Calculated properties

S2SeSn6Te3 (C2/m), Po_{Te} (site 2 of 2), 1 in 9
functional: r2SCAN+rVV10
computed occupied-unoccupied gap: 0.000 eV